Computed values

Formula & Space group & System & Theory & Remark & Magnetization M [Bohr magnetons per atom] \\
\hline
cubic Cs2AgFeCl6 & - & - & AM05 & not the ground state; doubtful: the smearing may have much effect on the result & 0.49 \\
TaCrAlC & P-6m2 & (11-20) surface, 4.5 Å film & DFT (r2SCAN) & doubtful: the cell's symmetry or starting geometry may have kept it from a lower structure & 0.13 \\
CrPd4 & I4/m & - & r2SCAN+SOC & not the ground state & 0.71 \\
monoclinic CoRhNi2Cu3 & P2_1/m & - & DFT (r2SCAN) & - & 0.58 \\
trigonal FeCo3Ni8 & P-31m & (10-10) slab, film thickness 11.0 Å & DFT (LDA) & - & 1.05 \\
tetragonal UNiSb2 & P4/nmm & - & PBEsol+SOC & doubtful & 0.28 \\
orthorhombic RuCo2Ni2Al5 & Amm2 & (010) slab, film thickness 4.0 Å & DFT (r2SCAN) & - & 0.32 \\
RuIr2Co & - & (100) film, about 8 Å thick ({110} on the underlying tetragonal axes), with Pt for the outermost Ru & DFT (r2SCAN) & - & 0.75 \\
tetragonal CoPtNiCuAl4 & I4mm & - & DFT (r2SCAN) & - & 0.15 \\
cubic CrIrGa2 & Fm-3m & - & DFT-PBEsol & - & 0.73 \\
tetragonal CrIr4 & I4/m & (001) slab, film thickness 3.8 Å & r2SCAN+rVV10 & doubtful & 0.20 \\
cubic Cu3CoSe4 & P-43m & - & TM & - & 0.20 \\
Sr2CuSi2O7 & P-421m & - & AM05+U & - & 0.08 \\
CmO2 & Fm-3m & (111) surface, 9.3 Å film & LDA+U & - & 2.00 \\
Fe5Si & P-3m1 & - & DFT (LDA) & - & 1.52 \\
tetragonal U2Ni2Sn & P4/mbm & (100) slab, film thickness 6.7 Å & DFT (r2SCAN) & doubtful: this method may have relaxed the cell to another structure than the given one & 1.00 \\
orthorhombic HoNiGe2 & Cmcm & - & HSEsol & - & 1.02 \\
LiTiSi2O6 clinopyroxene & C2/c & (001) slab, film thickness 7.4 Å & HSE12 & - & 0.10 \\
Co3Pt5 & P4/mmm & (110) surface, 9.5 Å film & hybrid DFT (HSE06) & doubtful: the cells may be in different spin or electronic states, so their differences needn't come from the stated change & 1.04 \\
cubic RuFeIrSi & F-43m & - & hybrid DFT (HSE06) & - & 1.22 \\
tetragonal GdScGe & I4/mmm & (001) slab, film thickness 15.5 Å & DFT (r2SCAN) & - & 2.66 \\
triclinic Mg2CuAs2O8 & P-1 & (001) slab, film thickness 18.6 Å & DFT-PBEsol & - & 0.08 \\
monoclinic Ru2Rh2Co5Pt & C2/m & - & DFT-PBEsol & - & 0.78 \\
Fe2Co4CGe2 & - & film, in (101) orientation,, parent-cubic {111} orientation, with a thickness of about 12 Å & hybrid DFT (HSE06) & - & 1.25 \\
monoclinic Ru3Pt2Ni & Cm & (010) slab, film thickness 8.1 Å & DFT-PBEsol & - & 0.14 \\
MnPdS2 & R-3m & (11-20) surface, 4.7 Å film & vdW-DF2 & - & 0.84 \\
RuIr2Co2 & - & (0001) film, about 10 Å thick (on the ordered crystal's own axes), with Rh for the outermost Ir & PBEsol+SOC & - & 0.83 \\
triclinic CuNi3V4O14 & P1 & - & hybrid DFT (HSE06) & - & 0.32 \\
MnFe3Ni & R3m & (11-20) surface, 4.8 Å film & HSE12s & - & 2.90 \\
orthorhombic FeSeO4 & Pmn2_1 & - & HSE12 & not the ground state & 0.67 \\
cubic Li3MnPt4Sn4 & P-43m & - & HSE12s & not the ground state & 0.35 \\
rhombohedral MnNiF6 & R-3 & (11-20) slab, film thickness 7.4 Å & r2SCAN+rVV10 & - & 0.65 \\